Calculated properties

At the r²SCAN+rVV10 level, InAsSe3 (Pmn21, orthorhombic) (orbitals: As In Se) shows a relative Se-p weight at the conduction band edge of the isolated layer of 34 %.